Simulation summary

* SrV2P4O14 (P-1, no. 2), uniaxial strain ε = -0.75% along [010]: PBEsol cell parameter a 4.814 Å, cell length b 7.068 Å, length of lattice vector c 7.870 Å, mass density 3.473 g cm⁻³, avg. NN distance rNN 1.614 Å, shortest V nearest-neighbour distance 1.931 Å
* Hf3ZrN2 (Imma): LDA (remark: doubtful: it includes the strain energy of another functional's geometry) ΔE vs. Amm2 order 2.201 meV per atom
* HfZn3 (I4/mmm, no. 139): WC density of states within about 0.2 eV of the Fermi energy 0.324 states/eV per atom
* SnSi3O8 (C2/m), -3% uniaxial strain along [010], other dimensions held: rigid-ion Morse (force field) strain energy 14.15 meV per atom, uniaxial stress (tension positive) -17.35 GPa
* Al2TeSe (R3m, no. 160): PBE+D3(BJ) volume 27 Å^3/atom
* CrNbN2 (P4/mmm, no. 123): PBEsol cell parameter a 3.025 Å, length of lattice vector c 4.219 Å, mass density 7.436 g cm⁻³, avg. NN distance rNN 2.110 Å
* Ti3B2Si (P63/mmc, no. 194): PBE volume 13 Å^3/atom
* VFe2Al (Fm-3m): TPSS volume 11 Å^3/atom
* Ge3Si3N8 (R-3m, no. 166): revPBE volume 9 Å^3/atom
* Ba2RuTaO6 (P4/mmm, no. 123), +3% biaxial strain parallel to (001), zero out-of-plane strain: SCAN magnetic moment per atom 0.0 Bohr magnetons per atom
* CdZn3Te4 (Amm2): PBEsol electron band mass 0.08 mₑ
* InScO3 (P63/mmc, no. 194): r²SCAN volume 13 Å^3/atom
* zinc silicon nitride (ZnSiN2) (P-6m2, no. 187): LDA density of states within about 0.2 eV of the Fermi energy 0.405 states/eV per atom, average electron speed at the Fermi level 3.607 10⁵ m/s
* fluorite-type AuIn2: r²SCAN elastic stiffness constant C44 25.70 GPa, νH 0.354, isotropic aggregate VP 3.154 km s⁻¹, transverse wave speed cT in a polycrystalline solid 1.500 km s⁻¹, θD from elastic constants 175.0 K [measured: Debye temperature 187 K]
* BaSrOSe (P4/mmm, no. 123), with the lattice vectors of BaSrOS: PBE (remark: doubtful) direction-averaged hole mass mh (harmonic mean) 1.126 mₑ
* tetragonal tungsten monoboride, biaxial ε∥ = +0.8%, (001) plane: SCAN density of states within about 0.2 eV of the Fermi energy 0.281 states/eV per atom
* In4Ga2P5As (Pm, no. 6): PET-OMAD-S (machine-learned potential) lowest zone-centre optic mode frequency (negative when imaginary) 46.08 cm-1
* CuAu-ordered copper indium sulfide, uniaxial strain ε = +2% along [100]: PET-OMAD-S (machine-learned potential) lowest zone-centre optic mode frequency (negative when imaginary) 62.74 cm-1
* AgHg (P213, no. 198): rev-vdW-DF2 (remark: doubtful: it includes the strain energy of another functional's geometry) E_f 0.1 eV/atom
* VZr2Se6 (P-3m1, no. 164): rev-vdW-DF2 density of states within about 0.2 eV of the Fermi energy 0.352 states/eV per atom, spin polarisation in the vicinity of the Fermi level 59.50 %, maximum site-projected spin moment 1.282 μB
* Co2Ni2GeSi3 (Pm, no. 6), biaxial ε∥ = -1.5%, (001) plane: optB86b-vdW volume 12 Å^3/atom
* MgCdCl4, atomically thin sheet, uniaxial strain εyy = +2%, y in-plane and ⊥ shortest lattice vector: PET-OMAD-S+D3(BJ) (machine-learned potential) (remark: without LO-TO splitting) top zone-centre optical mode 325 cm-1
* B3N2As (P63/mmc, no. 194): rVV10 bulk elastic modulus 90 GPa
* Co2ZrSi2 (I4/mmm), +2% biaxial strain in the (001) plane, other dimensions held: PBE density of states within about 0.2 eV of the Fermi energy 0.624 states/eV per atom, strain energy 13.29 meV per atom, average in-plane normal stress (+ tensile, − compressive) 7.600 GPa
* W2MoN3 (P-6m2, no. 187): SevenNet-l3i5 (machine-learned potential) lowest zone-centre optic mode frequency (negative when imaginary) 58.86 cm-1
* Sn2HfRuO6 (C2/m, no. 12): MACE-MPA-0 (machine-learned potential) arithmetic mean of the Voigt and Reuss shear moduli 56.75 GPa, aggregate Young's modulus Y (VRH) 153.6 GPa
* MgGe2ZnO4 (P3m1, no. 156): PBEsol electron band mass 0.53 mₑ
* germanium selenide (GeSe), atomically thin sheet: PBEsol (remark: without LO-TO splitting) top zone-centre optical mode 236 cm-1
* In3Hg5O4 (C2/m), at 5 GPa: PBE mass density 10.50 g cm⁻³, avg. NN distance rNN 2.226 Å, mean bond length between the Hg site and its 2 nearest neighbours 2.374 Å
* CsPd2O3 (R-3m, no. 166): RPBE calculated E_gap 0.5 eV
* SrPbTi2O6 (Amm2, no. 38), biaxial ε∥ = -3%, (001) plane: BLYP (remark: doubtful) electron band mass 0.91 mₑ
* Ba2CuTe3 (P-6, no. 174), pressure: 2 GPa: PBE calculated E_gap 0.0 eV